DFT results

At the r²SCAN level, U2NiC2 (No. 139) shows a magnetization M of 0.00 μB/atom. At the r²SCAN level, CuNi3O4 (Cmmm) (remark: the magnetic order is undecided) shows a magnetization M of 0.00 μB/atom. At the PBE level, AgBiS2 (No. 152) shows a magnetization M of 0.00 μB/atom. According to r²SCAN, LuBiO3 (No. 148) has a magnetization M of 0.00 μB/atom. At the r²SCAN level, Mg2GeSiP4 (Pc) shows a magnetization M of 0.00 μB/atom. According to r²SCAN+rVV10, LiHoSiO4 (Pnma) (remark: 4f moments left out) has a magnetization M of 0.00 μB/atom. At the r²SCAN+rVV10 level, KCd4As3 (No. 123) shows a magnetization M of 0.00 μB/atom. According to r²SCAN+U+rVV10, KNaMn2O4 (No. 11) has a magnetization M of 0.00 μB/atom. According to r²SCAN, BaZn2In2N4 (No. 12) has a magnetization M of 0.00 μB/atom. At the r²SCAN level, LuRh5 (No. 191) shows a magnetization M of 0.00 μB/atom. At the r²SCAN level, ZrCdAs2 (P-4m2) shows a magnetization M of 0.00 μB/atom. At the r²SCAN level, TaO(AsO4) (Cmc21) shows a magnetization M of 0.00 μB/atom. According to PBE, CsZn2F5 (No. 43) has a magnetization M of 0.00 μB/atom. According to r²SCAN, K2TcBr6 (No. 225) has a magnetization M of 0.00 μB/atom. According to HSEsol, Cs2NaSb7 (No. 1) has a magnetization M of 0.00 μB/atom. According to r²SCAN, Ta3MnCo8 (No. 115) has a magnetization M of 1.24 μB/atom. According to r²SCAN, SrFe2N3 (No. 36) has a magnetization M of 0.00 μB/atom. According to LDA, SmPb2Sn (No. 123) (remark: 4f moments left out) has a magnetization M of 0.00 μB/atom. According to r²SCAN, ZrPtBe (No. 62) has a magnetization M of 0.00 μB/atom. At the r²SCAN level, SrCO3 (No. 11) shows a magnetization M of 0.00 μB/atom. At the r²SCAN+rVV10 level, CuAlCr2Se4 (No. 82) shows a magnetization M of 1.00 μB/atom. At the r²SCAN+rVV10 level, LuFeO3 (No. 62) shows a magnetization M of 0.00 μB/atom. Experimentally, it has a saturation moment per atom of 0.0108 μB (orthoferrite, in a saturating field, weak ferromagnetic moment of canted antiferromagnet). At the PBE level, YNiSb (No. 216) shows a magnetization M of 0.00 μB/atom. At the r²SCAN level, Li2ThTeO6 (P42/m) shows a magnetization M of 0.00 μB/atom.